First-principles data

DFT (r2SCAN) gives In₈Ga₆AlMoF₃₂ in C2/m, #12 a ρ of 4.52 g/cm^3, an energy relative to the most stable decomposition products of 55 meV atom⁻¹ and a crystal binding energy relative to isolated atoms of 4.12 eV atom⁻¹.

hybrid DFT (HSE06) gives KCu₇Mn₄Ge₄Se₁₆ in P1, #1 a ρ of 4.95 g/cm^3 and an energy relative to the most stable decomposition products of 42 meV atom⁻¹.

DFT (r2SCAN) gives intermetallic TiAl in R-3m, #166 a ρ of 3.86 g/cm^3, an energy relative to the most stable decomposition products of 40 meV atom⁻¹, a crystal binding energy relative to isolated atoms of 4.54 eV atom⁻¹ and a N(EF) of 0.42 per eV per atom. Experimentally, TiAl (L1_0, P4/mmm) has a cohesive energy of 4.51 eV per atom. Experimentally, TiAl (P4/mmm) has a density of 3.8 g/cm³.

r²SCAN+rVV10 gives BiIn₂SbS₆ in Pmn2₁, #31 a ρ of 5.25 g/cm^3, an energy relative to the most stable decomposition products of 3 meV atom⁻¹ and a crystal binding energy relative to isolated atoms of 3.50 eV atom⁻¹.

DFT (r2SCAN) gives HfCu2Si2 in P-3m1 a ρ of 7.57 g/cm^3, an energy relative to the most stable decomposition products of 218 meV atom⁻¹, a crystal binding energy relative to isolated atoms of 4.90 eV atom⁻¹ and a N(EF) of 0.40 per eV per atom.

DFT (r2SCAN) predicts that Lu₃SnNb₃WO₁₆ in P2, #3 has a ρ of 7.69 g/cm^3, an energy relative to the most stable decomposition products of 44 meV atom⁻¹ and a crystal binding energy relative to isolated atoms of 6.74 eV atom⁻¹.

DFT (r2SCAN) gives Rb₂Ba₆CuTa₃Nb₆O₃₀ in P2/m, #10 a ρ of 5.92 g/cm^3, an energy relative to the most stable decomposition products of 22 meV atom⁻¹ and a crystal binding energy relative to isolated atoms of 6.46 eV atom⁻¹.

DFT (r2SCAN) gives coesite (SiO₂) a ρ of 2.91 g/cm^3, an energy relative to the most stable decomposition products of 14 meV atom⁻¹ and a crystal binding energy relative to isolated atoms of 6.43 eV atom⁻¹. Measurements on it find a density of 2270 kg/m³ (α tridymite) and a cohesive energy of 6.3685 eV per atom (coesite, 0 K).

r²SCAN+rVV10 gives calcium yttrium telluride (Ca₄YTe₅) in I4/mmm, #139 a ρ of 4.73 g/cm^3, an energy relative to the most stable decomposition products of 15 meV atom⁻¹, a crystal binding energy relative to isolated atoms of 4.40 eV atom⁻¹ and a N(EF) of 0.19 per eV per atom.

DFT (r2SCAN) predicts that potassium copper phosphide (K₂Cu₆P₅) in I4/mmm, #139 has a ρ of 4.38 g/cm^3, a crystal binding energy relative to isolated atoms of 3.44 eV atom⁻¹ and a N(EF) of 0.489 per eV per atom.

DFT (r2SCAN) predicts that iron cobalt silicide (FeCo₇Si₁₆) in Fm-3m, #225 has a ρ of 5.06 g/cm^3, an energy relative to the most stable decomposition products of 26 meV atom⁻¹, a crystal binding energy relative to isolated atoms of 5.05 eV atom⁻¹ and a N(EF) of 0.37 per eV per atom.

r²SCAN+rVV10 predicts that ZnInAsTe in Pmn2₁, #31 has a ρ of 5.65 g/cm^3, an energy relative to the most stable decomposition products of 8 meV atom⁻¹ and a crystal binding energy relative to isolated atoms of 2.91 eV atom⁻¹.

DFT (r2SCAN) gives strontium calcium tin telluride (SrCa₂SnTe₄) in Fmm2, #42 a ρ of 4.84 g/cm^3 and a crystal binding energy relative to isolated atoms of 3.80 eV atom⁻¹.

r²SCAN+rVV10 gives CsTa₂₅Te₆Se₄ in P-4, #81 a ρ of 11.11 g/cm^3, a crystal binding energy relative to isolated atoms of 6.85 eV atom⁻¹ and a N(EF) of 0.666 per eV per atom.

DFT (r2SCAN) predicts that zirconium palladium nitride (Zr₉Pd₈N₆) in R32, #155 has a ρ of 8.73 g/cm^3, an energy relative to the most stable decomposition products of 235 meV atom⁻¹, a crystal binding energy relative to isolated atoms of 6.08 eV atom⁻¹ and a N(EF) of 0.43 per eV per atom.

DFT (r2SCAN) predicts that SiSe2 in P21/c has a ρ of 3.38 g/cm^3, an energy relative to the most stable decomposition products of -526 meV atom⁻¹ and a crystal binding energy relative to isolated atoms of 3.77 eV atom⁻¹. As measured, SiSe2 (Ibam) has a density of 3.65 g/cm³. As measured, SiSe2 (phase not stated) has a cohesive energy of 3.61 eV per atom (heats of formation).